Calculated properties

Within LDA, InScSe3 in P63/mmc is found to have a bulk elastic modulus of 66 GPa. Within PBEsol, Al2 C4 Ta3 Ti3 in No. 156 is found to have a N(E) within ~0.4 eV of E$_{F}$ of 0.359 states/eV per atom. Within PET-OMAD-S (machine-learned potential), Nb1 Si4 Ta1 Zr2 in No. 10 ((100) biaxial strain, ε = +2%) is found to have a V/N of 17.8 Å^3/atom. Pb7GeO8 in Cm (on the lattice of Sn7GeO8) was studied in rev-vdW-DF2, where its conduction-band effective mass equals 0.47 m_0. Ru2FeSn in Fm-3m was studied in r2SCAN, where its magnetization M equals 1.09 μB per atom. As measured, Ru2FeSn (Fm-3m) has a saturation moment per atom of 0.825 μB (Heusler, 77 K, in a field of 7 kOe). B2 CaTl (sheared by +1.12% between the [001] and [110] axes) was studied in LDA, where its N(E) within ~0.2 eV of E$_{F}$ equals 0.472 states/eV per atom, its average v$_{F}$ equals 8.993 10⁵ m/s, its E(ε) − E(0) equals 0.401 meV atom⁻¹ and its shear stress component equals 0.434 GPa. Within PBE, a nanosheet of indium monotelluride (InTe) (keeping the InSe lattice) is found to have an avg. NN distance r$_{NN}$ of 2.811 Å, a geometric thickness (center to center of the outermost atoms) of 5.890 Å and an average distance from the Te site to its 3 nearest neighbors of 2.819 Å. vanadium monocarbide (VC) in No. 225 (keeping the NbC lattice) was studied in MACE-MPA-0 (machine-learned potential) (remark: without LO-TO splitting), where its highest phonon wavenumber at q = 0 (without LO–TO splitting) equals 50 cm^-1. Within PBEsol, zinc-blende aluminium phosphide in No. 216 ((110) biaxial strain, ε$_{∥}$ = +1%, ε$_{⊥}$ = 0) (remark: without LO-TO splitting) is found to have a highest phonon wavenumber at q = 0 (without LO–TO splitting) of 425 cm^-1. In experiments on unstrained AlP (F-43m), the zone-centre TO phonon is 54.6 meV (300 K). In2PSb in P-4m2 was studied in PBEsol+D3(BJ), where its lowest zone-center optical phonon frequency (negative if imaginary) equals 43.37 cm^-1. Al1 Fe1 La2 O6 in No. 123 was studied in r2SCAN, where its magnetization M equals 0.50 μB per atom. Ge3 O8 Sn1 in No. 65 (+1.2% [010] uniaxial strain) was studied in PBEsol, where its V/N equals 10.2 Å^3/atom.